compound & symmetry & system & method & volume [Å³/atom] \\
\hline
tetragonal LiHg$_{2}$TlSe$_{4}$ & I-42m & - & SevenNet-0+D3(BJ) (machine-learned potential) & 27.9 \\
rhombohedral Ta$_{2}$W$_{4}$Mo & R-3m & -1.2% [0001] uniaxial strain & DFT (r2SCAN) & 16.4 \\